Computed values

1. ScMo3 (Fm-3m), (311) surface: DFT (r2SCAN) surface energy per unit area 2.12 J m⁻²
2. NdNi2Ge2(116) slab (I4/mmm), treated as non-magnetic: DFT (r2SCAN) electron work function 3.87 eV
3. WSc<sub>2</sub>O<sub>6</sub> (P2/c), neutral oxygen-site vacancy: r²SCAN+U total magnetic moment change ΔM upon vacancy formation 2 μ_B
4. Cu<sub>4</sub>LaP<sub>3</sub> (P4/nmm), (1 1 3) surface plane: DFT (r2SCAN) electron work function 3.97 eV
5. TlAl<sub>3</sub>B<sub>4</sub>O<sub>12</sub> (C2/c): r²SCAN+rVV10, averaged at 300 K average effective mass of holes 6.15 m0
6. CeB<sub>2</sub> (P6/mmm), (10-11) surface plane: DFT (r2SCAN) surface energy per unit area 1.67 J m⁻²
7. Li2Al2W3TeO16 (P1): DFT (r2SCAN) compression modulus 136 GPa
8. ordered ZrSe<sub>1.75</sub>S<sub>0.25</sub> (P3m1): hybrid DFT (HSE06) theoretical minimum direct energy gap 1.23 eV, theoretical band gap with SOC 0.88 eV